First-principles data

| Compound | Case | Theory | Remark | Result |
|---|---|---|---|---|
| amorphous 1:1:4 indium-gallium-zinc oxide | 48 Zn atoms, defect-free quenched configuration #1 | r2SCAN | not checked against measurements; a learned potential made the glass | average initial-state chemical shift in Zn 1s binding energy for the 38 sites that are 4-fold coordinated by oxygen, referenced to the mean over all zinc sites -0.01 eV; average initial-state chemical shift in Zn 1s binding energy for the 9 sites that are 5-fold coordinated by oxygen, referenced to the mean over all zinc sites -0.10 eV |
| amorphous ternary oxide containing indium and zinc in a mole ratio of 1 to 1 | 36 Zn atoms, defect-free quenched configuration #2 | r2SCAN | not checked against measurements; a learned potential made the glass | average initial-state chemical shift in Zn 1s binding energy for the 30 sites that are 4-fold coordinated by oxygen, referenced to the mean over all zinc sites 0.03 eV; average initial-state chemical shift in Zn 1s binding energy for the 6 sites that are 5-fold coordinated by oxygen, referenced to the mean over all zinc sites -0.14 eV |
| amorphous 3:1:2 indium-gallium-zinc oxide | 24 Zn atoms, defect-free quenched configuration #7 | r2SCAN | not checked against measurements; a learned potential made the glass | average initial-state chemical shift in Zn 1s binding energy for the 18 sites that are 4-fold coordinated by oxygen, referenced to the mean over all zinc sites -0.01 eV; average initial-state chemical shift in Zn 1s binding energy for the 5 sites that are 5-fold coordinated by oxygen, referenced to the mean over all zinc sites -0.04 eV |